* alpha-quartz SiO2 [P3_221], hydrogen interstitial defect, total magnetic moment 0 μB for q = +1 and 1 μB for q = 0: DD-r²SCAN (remark: one charge is never the lowest (negative U); from an extrapolated curve; such values missed their lab check) structural relaxation energy of the q = 0 state from the atomic positions of the q = +1 state 4.30 eV
* the aqueous cleavage of the In-N bond of In(OH)F(H2O)-NHIn(OH)2(H2O) (a cluster model of InN) by HF, 3 further explicit waters, etchant at 1 mol/L, a path on which the metal first binds the new group: ωB97M-V/SMD//B3LYP-D4 (remark: this method missed its lab check; the change with temperature is unreliable; the metal has fewer neighbors than in many solids, so may react far more easily than its film; the metal may hold too few waters; ωB97M-V's barriers on metals are below measured ones; forms with a further bridge, which can be much lower, were left out) Gibbs energy of activation at 80 °C taken as the largest increase from the reactants or any preceding minimum 60.0 kJ mol⁻¹, common logarithm of the transition-state theory (TST) rate per bond per second in 1 molar etchant at 80 °C 4.0
* amorphous In-Ga mixed oxide with a molar In-to-Ga ratio of 2:1, In atom (with a share of the trapped electrons; neighbours O at 2.09, 2.25, 2.35, 2.40, 2.42 and 2.46 Å; nearest metal In at 2.90 Å; 6.41 Å from the defect) at interstitial H (charge -1; as a hydroxyl; nearest metals Ga at 2.3 Å, In at 2.6 Å, Ga at 2.7 Å, In at 3.0 Å and Ga at 3.5 Å): HSE06 ΔSCF on r²SCAN geometries (remark: not checked against measurements; a learned potential made the glass; it may ionize in a larger cell; metals trap two of the electrons, and in HSE06 such forms are almost never as stable as charge +1; includes a lasting rearrangement of the glass; without the cell's charged background, about 0.2 eV higher per unit of positive charge) In 3d binding energy relative to the average for indium in the defect-free film -0.73 eV
* monoclinic ZrO2 [P21/c], Ge on Zr's site next to interstitial O, charge 0, on the O site with 4 Zr at 2.15 to 2.27 Å, atom: O with 1 O at 1.44 Å, 1 Ge at 1.91 Å and 2 Zr at 2.26 to 2.66 Å, part of the defect: PBEsol ΔSCF on r²SCAN geometries (remark: such values missed their lab check) ΔEB(O 1s) relative to the perfect-crystal O site average 2.72 eV
* isolated Ir⁰–Pb⁰ atom pair, lowest electronic state found, head-on collision, vs. center-of-mass energy: scalar-relativistic PBE0 (remark: not checked against measurements; lacks spin-orbit coupling, which matters here) minimum approach distance at an energy of 1 eV 1.978 Å, minimum approach distance at an energy of 3 eV 1.914 Å, minimum approach distance at an energy of 10 eV 1.770 Å, minimum approach distance at an energy of 30 eV 1.565 Å, minimum approach distance at an energy of 100 eV 1.301 Å
* amorphous In-Ga-Zn oxide (In:Ga:Zn = 4:2:3), Zn atom (bonded to 4 O; 3.28 Å from the defect) at an O vacancy holding two H (charge +2; as one H on metal and a hydroxyl; the missing O was bonded to 4 In; nearest metals In at 2.1 Å, In at 2.3 Å, In at 2.6 Å, In at 2.6 Å and In at 3.3 Å): LAK on r²SCAN geometries (remark: such values missed their lab check; a learned potential made the glass) electric quadrupole interaction constant C_Q(⁶⁷Zn) -19.3 MHz
* gaseous Ru(allyl)2(CO)⁺, doublet, cation of: bis(allyl)(carbonyl)ruthenium: ωB97X-D3(BJ) energy of zero-point vibrations 4.179 eV
* gaseous MoCp(allyl)(CO)2, name: (allyl)dicarbonyl(cyclopentadienyl)molybdenum: binary-encounter-Bethe (BEB) theory on Hartree-Fock orbitals with an ωB97M-V threshold (remark: not checked against measurements; Hartree-Fock's electronic state may differ from DFT's) total electron-impact ionization cross section Q_ion(50 eV) 26.1 Å², total electron-impact ionization cross section Q_ion(70 eV) 28.0 Å², total electron-impact ionization cross section Q_ion(100 eV) 27.6 Å², total electron-impact ionization cross section Q_ion(200 eV) 22.3 Å², total electron-impact ionization cross section Q_ion(500 eV) 13.3 Å², total electron-impact ionization cross section Q_ion(1000 eV) 8.11 Å²
* reaction Ir(cyclo[CH2CHCHCHCHCH])(MeCp)* → Ir(MeCp)* + cyclo[CH2CHCHCHCHCH]* on Ir(111): rev-vdW-DF2 (remark: this method missed its lab check; the barrier may be far too high, as the path may not begin at the reactant's lowest pose) transition-state energy relative to the adsorbed reactant 0.68 eV
* bilayer of MoSSe (S-Mo-Se from the bottom) on MoSe2 with its upper layer shifted 7/12 of the cell's long diagonal from AbA AcA stacking, sites lettered from the bottom, anions in capitals, strained to a common lattice, AbA BaB is at 1/3: r²SCAN+rVV10 (remark: not checked against measurements) total energy minus that of the AbA BaB stacking sequence 19.89 meV per unit cell, van der Waals gap (distance between facing atomic planes) 3.257 Å, electrostatic potential offset between vacuum plateaus (top minus bottom) 636.4 mV
* 4H hexagonal YScO3, stress-free, space group P31c: r²SCAN+rVV10 (remark: not checked against measurements; the 4H hexagonal cell is probably only metastable; the 4H hexagonal cell's phonons weren't tested) mean bond distance around Y 2.290 Å, Y effective coordination number 5.7, mean bond distance around Sc 2.100 Å, Sc effective coordination number 5.7
* 1.56 at.% Sb-substituted Ge (Fd-3m, impurity density 6.8×10²⁰ cm⁻³), regularly spaced neutral dopants, constrained to the pristine r2SCAN cell, no SO coupling, CBM assigned to the L point: HSE06 on r²SCAN geometries (remark: not checked against measurements) no. of mobile electrons per dopant atom 1
* clean W(110) surface, reaction [S]* + Hf(MeCp)2Me(OMe) → Me* + [S]Hf(MeCp)2(OMe)* (Hf(MeCp)2Me(OMe) = methoxo(methyl)bis(methylcyclopentadienyl)hafnium) at a full inhibitor layer of butanethiol (bound by BuSH → C4H9* + S* + ½ H2; 2.7 per nm²), 1.48 nm² of surface per supercell: optB88-vdW//r²SCAN+rVV10 (remark: not checked against measurements; from a constrained structure, not a true saddle) apparent barrier (transition state vs. separated reactants) 0.17 eV, Ea from the adsorbed state 1.30 eV
* reaction Ru(EtCp)2(g) + 14 (CH3)2NNH2(g) → Ru(s) + 14 CH3NCH2(g) + 14 HCN(g) + 23 H2(g): optB88-vdW//rev-vdW-DF2 (remark: this method missed its lab check, putting depositions too far uphill) ΔE_elec of reaction 24.64 eV, ΔrG at 200 °C, pi = 1 bar for every gas -7.27 eV, ΔrG at 300 °C, pi = 1 bar for every gas -12.51 eV, ΔrG at 400 °C, pi = 1 bar for every gas -17.82 eV
* amorphous indium gallium zinc oxide with an atomic ratio of In:Ga:Zn = 2:1:3, O atom (bonded to 2 In and 1 Zn; to 3 In and 1 Zn without the defect; 3.13 Å from the defect) at an O vacancy (charge 0; the missing O was bonded to 2 In and 2 Zn; nearest metals Zn at 1.6 Å, In at 1.7 Å, In at 2.4 Å, Zn at 2.4 Å and Zn at 3.7 Å): r²SCAN (remark: such values missed their lab check; a learned potential made the glass) NQCC C_Q for ¹⁷O -4.84 MHz, asymmetry ηQ of the quadrupole coupling tensor 0.82
* Ge(HPO4)(OH)4²⁻ (aq), trigonal bipyramidal, singlet, ligand bound by 1 phosphoryl O, protonated at phosphoryl O; ligand, in any protonation state: phosphate: ωB97M-V/SMD//B3LYP-D4 with no outer waters IAO-derived charge on the germanium atom 1.70 e, q_IAO(HPO4 ligand) -1.63 e, mean IAO partial charge on the OH ligands -0.52 e, IAO charge on the most positive H 0.404 e
* ZnO, vacancy-lithium pair (Vac_Zn–Li_Zn), charge -2, spin 1/2, about C1 symmetry, nucleus: Zn with 4 O at 1.93 to 1.98 Å, 1.97 Å from the atom with the most spin: r²SCAN on HSE06 geometries ⁶⁷Zn electric quadrupole coupling e²qQ/h 7.26 MHz, Voronoi spin population of the atom 0.015 electrons
* gas-phase ion-pair formation e⁻ + ZnH(SMe) → ZnH⁺ + SMe⁻ + e⁻: r²SCAN-D4//ωB97X-D3(BJ) (remark: not checked against measurements) thermochemical onset at 0 K 9.67 eV
* amorphous In-Zn oxide (In:Zn = 1:2), Zn atom (bonded to 3 O and 1 H; to 3 O without the defect; 1.82 Å from the defect) at interstitial H (charge -1; as H on metal; nearest metals Zn at 1.7 Å, Zn at 1.8 Å, In at 2.1 Å, Zn at 3.1 Å and Zn at 3.7 Å): LAK on r²SCAN geometries (remark: such values missed their lab check; a learned potential made the glass; usually not the lowest form at this charge) electric quadrupole interaction constant C_Q(⁶⁷Zn) 32.0 MHz
* the reaction PF3* → PF2* + F* on Si-terminated hexagonal MoSi2(10-11): RPBE//rev-vdW-DF2 transition-state energy relative to the adsorbed reactant 0.49 eV, Ea,app (from the gas-phase reactant) 0.09 eV
* amorphous MoO3 with 4.1 OH per nm² (a model of molybdenum's native oxide), reaction C6H6N* + H2O → aniline + OH* at a full inhibitor layer of aniline (bound by aniline + OH* → C6H6N* + H2O; 2.7 per nm²), 1.46 nm² cell: rev-vdW-DF2//r²SCAN+rVV10 (remark: r2SCAN+rVV10 missed its lab check on layers' densities and losses; from a constrained structure, not a true saddle; one patch of a glass that a learned potential made) Ea from the adsorbed state 0.60 eV, apparent barrier (transition state vs. separated reactants) 0.16 eV
* AlN(10-10) slab with a single H adsorbed on every top-layer N and a single NH2 on every top-layer Al, band of the rock of CH3 bonded to N (mixed with the antisymmetric N-C stretch of CH3 bonded to N; the 2nd highest in wavenumber of 3 such; 10 modes per cell) at the reacting site after the step N-H* + Hf(NMe2)4 → N-Hf(NMe2)3* + HNMe2, computational cell 0.9 nm² in area: PBEsol (remark: not checked against measurements; the product may have lower forms; rough, from few k-points) infrared band strength per cell, summed over the two in-plane axes 110 km/mol
* (2×1)-reconstructed Si(100) with each dimer atom capped by a single H compared with amorphous SiO2 bearing 4.1 OH/nm², initial uptake of (tert-butyl)phosphine with no inhibitor, precursor pressure of 10 Pa: transition-state theory on r²SCAN+rVV10 (no better than guessing on published processes) (remark: this method missed its lab check on sticking probabilities; first steps on ideal surfaces, not a film's selectivity; one patch of a glass that a learned potential made; the limits are for a further step that takes 1 s or no time; the slab has a lower form; this approach missed its lab check on selectivity; uptake on SiO2 may be too low) lower bound on log10 of the uptake rate on hydrogen-terminated silicon relative to SiO2 at 400 °C 4.6, lower bound on log10 of the uptake rate on hydrogen-terminated silicon relative to SiO2 at 500 °C 2.6, lower bound on log10 of the uptake rate on hydrogen-terminated silicon relative to SiO2 at 600 °C 2.5, upper limit at 400 °C of log10(uptake rate on H-terminated Si / uptake rate on SiO2) 9.9, upper limit at 500 °C of log10(uptake rate on H-terminated Si / uptake rate on SiO2) 8.8, upper limit at 600 °C of log10(uptake rate on H-terminated Si / uptake rate on SiO2) 7.9
* solution-phase equilibrium C4H4O6²⁻ + [Pb(H2O)6]²⁺ ⇌ [Pb(C4H4O6)(H2O)]⁰ + 5 H2O (solvent: water), ligand, in any protonation state: L-tartrate: ωB97M-V/SMD//B3LYP-D4 with no outer waters (remark: this method missed its lab check; the method's mean absolute error on like measurements is 8.1 log units) log10 of the association constant at 25 °C 12.0, ΔrG° at 25 °C -68.5 kJ mol⁻¹